Computed values

We ran LAK + defect scattering theory on the V_Zr-N_i associate in Zr2Si (dizirconium silicide) (space group I4/mcm, tetragonal) (remark: not checked against measurements) and found that its residual resistivity in the dilute limit (averaged over directions) is 75.3 μΩ cm per at.%. When an adsorbed Al monomer on Ru(0001) stretched biaxially by 1.5% is calculated with DFT-PBEsol (remark: not checked against measurements), the hopping diffusion barrier in the easiest direction is 0.204 eV. We ran LDA on PBEsol geometries on chemical (antisite) disorder in Nb3Al (triniobium aluminide) (space group Pm-3n, cubic) (long-range order parameter 0.00, where 1 is ordered and 0 random) and found that its density of states at the Fermi level is 0.89 states/(eV atom) and its energy above the perfect crystal is 0.138 eV/atom. We ran TASK on r2SCAN+rVV10 geometries on γ-InSe (R3m) doped with Zn on 3.12% of the In sites (5.3×10²⁰ cm⁻³) (bulk layered crystal, periodic array of neutral dopants, site beside 3 Se and 1 In (in its layer's lower half, along z), at the undoped r2SCAN+rVV10 lattice, site symmetry 3m, no spin-orbit coupling) (remark: not checked against measurements; another form is close in energy, and other methods may prefer it) and found that its Fermi level below the valence band edge is 0.294 eV and its Fermi level below the conduction band edge is 1.750 eV. We ran r2SCAN+rVV10 on the Ag_3 cluster on a 1T-SnS2 monolayer (unreacted with the surface) (remark: this method missed its lab check) and found that its energy of the heaped or upright form less the flat-lying form is -0.41 eV. We ran HSE06 ΔSCF on r2SCAN+rVV10 geometries on an O atom (in C2H5OSb; bonded to C and Sb) of the adsorbed product of the step O-Sb(OEt)2* + H → O-Sb(OEt)* + EtOH (earlier: Sb(OEt)3 binds at O-H and loses OEt as EtOH) on (101)-oriented α-cristobalite SiO2 with a single-silanol surface concentration of 4.9 × 10¹⁴ cm⁻² (coverage 0.61 per nm²) (remark: not checked against measurements; the product may have lower forms; less sure, as electrons probably drifted into a level that the hole pulls down) and found that its core-level O 1s binding-energy shift (relative to O bonded to C and Sb in gaseous Sb(OEt)3) is -0.28 eV. When interstitial H in zinc-blende ZnSe (space group F-43m) (net spin 0 μB at charge +1 and 1 μB at charge 0) is calculated with DD-r2SCAN (remark: a lower electronic state was found; one charge is never the lowest (negative U); one vibration describes it poorly; from an extrapolated curve; such barriers missed their lab check, and real ones can be far lower), the classical capture barrier from the configuration-coordinate curves (electron capture at charge +1) is 0.25 eV, the Marcus capture barrier (electron capture at charge +1) is 0.32 eV and the Marcus capture barrier (hole capture at charge 0) is 0.00 eV. When Ti(C6H6)2(g) + 2 SiHCl3(g) = TiSi(s) + 2 C6H6(g) + SiCl4(g) + 2 HCl(g) is calculated with RPBE//rev-vdW-DF2 (remark: this method missed its lab check, putting depositions too far uphill), the electronic reaction energy is -0.40 eV, the reaction free energy with each gas at 1 bar (200 °C) is -1.56 eV, the reaction free energy with each gas at 1 bar (300 °C) is -1.80 eV and the reaction free energy with each gas at 1 bar (400 °C) is -2.03 eV. When GB diffusion of S in fcc Ir, Σ9 (221)[1-10] symmetric tilt boundary is calculated with DFT-r2SCAN (remark: this method missed its lab check), the segregation energy from its most stable site in bulk Ir (negative if bound) is -1.55 eV. We ran ωB97M-V//ωB97X-D3(BJ) on the gas-phase dissociative ionization e⁻ + MgH(NEt2) → MgH + NEt2⁺ (rearranged) + 2 e⁻ (remark: not checked against measurements) and found that its thermochemical threshold energy at 0 K is 8.18 eV. We ran DFT-r2SCAN on one H atom captured in an O vacancy in a-InHfZnO_x (In:Hf:Zn = 3:1:2) (charge -1, with H bonded to In at 1.85 Å, Zn at 2.14 Å, Hf at 2.16 Å, and 2.46 Å from the nearest O) (remark: a learned potential made the glass; this method's wavenumbers just missed their lab check) and found that its highest harmonic wavenumber of H is 1553 cm-1 and its Bader charge of H is -0.54 e. We ran rev-vdW-DF2//r2SCAN+rVV10 on the reaction N-H* + Sb(NMe2)3 → N-Sb(NMe2)2* + HNMe2 (first ligand exchange) on β-Si3N4(0001), surface coverage 6.0 NH2 nm⁻² and 6.0 NH nm⁻² (1.50 nm² cell) (remark: r2SCAN+rVV10 missed its lab check on barriers) and found that its activation barrier (from the adsorbed state) is 0.79 eV, its transition-state energy (relative to the separated reactants) is 0.25 eV and its reverse barrier (from the adsorbed products) is 0.31 eV. When an O atom (bonded to 3 In and 1 Zn at 1.94 to 2.54 Å) in a-InGaZnO (In:Ga:Zn = 3:2:1) (defect-free, quenched sample 4) is calculated with DFT-r2SCAN (remark: such values missed their lab check; a learned potential made the glass), the quadrupole coupling C_Q of ¹⁷O is 4.73 MHz and the field-gradient asymmetry η is 0.61. We ran DFT-HSE06 on the V_C-Ga_Si associate in 4H-carborundum (in its lowest form at each charge) (remark: not checked against measurements) and found that its transition level above valence band (0/-1) is 2.50 eV, its pressure coefficient of the transition level's height above the valence band (0/-1) is -3 meV/GPa and its pressure coefficient of the transition level's depth below the conduction band (0/-1) is 5 meV/GPa. We ran r2SCAN on HSE06 geometries on Mn on Zr's site in monoclinic ZrO2 (space group P21/c) (charge 0, spin 3/2, about C1 symmetry, nucleus: O with 1 Mn at 2.03 Å and 3 Zr at 2.17 to 2.31 Å, 2.03 Å from the atom with the most spin) (remark: in a test radical the isotropic part was over 25% off the all-electron value) and found that its isotropic ¹⁷O hyperfine coupling a is -1.27 MHz and its axial ¹⁷O hyperfine coupling b (A∥ = a + 2b) is 1.81 MHz. We ran HSE06 on r2SCAN+rVV10 geometries on oxygen-deficient In-doped rutile TiO2 (2 Ti-site In and 1 O vacancy in 16 f.u.) (lowest arrangement found, stress-free, space group P1) (remark: not checked against measurements; the rutile cell can't hold a distortion that may lower it) and found that its calculated band gap is 3.7 eV. We ran DFT-r2SCAN on an extra Ir atom in silicon-rich hydrogenated amorphous silicon nitride (SiN:H) with 13% H (charge 0, mean over cells) (remark: not checked against measurements; the glass is a bond-switching model; a lower path may be missing) and found that its barrier to migrate 10 Å from its lowest site is 4.24 eV. We ran r2SCAN on HSE06 geometries on O on N's site next to a vacancy of B in h-BN (space group P63/mmc) (at the measured lattice, charge -1, spin 1/2, about C2v symmetry, nucleus: B with 3 N at 1.44 to 1.46 Å, 3.8 Å from the atom with the most spin, mean of 2 alike) (remark: in a test radical the isotropic part was over 25% off the all-electron value) and found that its isotropic ¹¹B hyperfine coupling a is 5.85 MHz and its axial ¹¹B hyperfine coupling b (A∥ = a + 2b) is 0.78 MHz. We ran LAK ΔSCF on r2SCAN geometries on a random atom in amorphous In-Ga-Zn oxide (In:Ga:Zn = 1:2:1) (defect-free) (remark: not checked against measurements; a learned potential made the glass) and found that its core-level In 3d binding-energy shift (relative to its element's mean in the defect-free film, mean over 16 sites) is 0.05 eV, its core-level In 3d binding-energy shift (relative to its element's mean in the defect-free film, lowest of 16 sites) is -0.56 eV, its core-level In 3d binding-energy shift (relative to its element's mean in the defect-free film, highest of 16 sites) is 0.63 eV, its scatter (1σ) of the core-level In 3d binding-energy shift (over 16 sites) is 0.36 eV, its core-level In 3d binding-energy shift (relative to its element's mean in the defect-free film, mean over the 8 sites where it's bonded to 5 O) is 0.23 eV and its core-level In 3d binding-energy shift (relative to its element's mean in the defect-free film, mean over the 7 sites where it's bonded to 6 O) is -0.13 eV. We ran DFT-r2SCAN on the Zn_Ga-S_P associate in GaP (gallium monophosphide) (charge 0, atom: P with 1 Zn at 2.33 Å and 3 Ga at 2.33 to 2.35 Å, 2.3 Å from the defect) and found that its Bader charge of P (ground state) is -0.81 e and its change in the Bader charge of P (from the perfect crystal) is -0.01 e. When a random distribution of S on the Mo sublattice of Mo (molybdenum) (space group Im-3m, cubic) (12.0 per 100 lattice sites) is calculated with DFT-PBEsol, the shortest distance from S to the nearest S is 2.86 Å, the shortest distance from S to the nearest Mo is 2.36 Å and the shortest distance from Mo to the nearest Mo is 2.44 Å. We ran DD-r2SCAN + one-dimensional multiphonon theory with HSE06 coupling on the V_As-Ga_As associate in GaAs (gallium monoarsenide) (net spin 1 μB at charge 0 and 0 μB at charge -1, in a metastable form at charge -1) (remark: other routes probably dominate; such values missed their lab check badly, and real capture can be far faster) and found that its direct multiphonon capture cross-section at 300 K (electron capture at charge 0) is 2.1e-22 cm². When Sc/V co-substituted Pca2₁ HfO2 (Sc on 6.25% of cation sites, V on 6.25% of cation sites) (stress-free, one quasi-random Hf28Sc2V2O64 cell, uniform polarization reversal through the tetragonal structure) is calculated with DFT-r2SCAN (remark: not checked against measurements; the tetragonal structure is distorted), the switching barrier is 29.8 meV per formula unit, the energy of the reversed state relative to the start, with the dopants left in place is -0.8 meV per formula unit and the spontaneous polarization (half the charge switched along c) is 41.2 μC/cm². We ran r2SCAN+rVV10 on SiH(NMe2)3 adsorbed on fluorinated β-Ga2O3(010), with 2.9 terminal F and 8.7 bridging F per nm² (coverage 0.73 per nm², intact) (remark: the surface is metastable, as it has a lower form) and found that its shortest bond from adsorbate N to surface Ga is 2.00 Å, its shortest bond from adsorbate Si to surface F is 1.80 Å, its largest change in Si-N bond length on adsorption is 0.195 Å, its largest change in C-N bond length on adsorption is 0.061 Å and its largest change in C-H bond length on adsorption is -0.015 Å.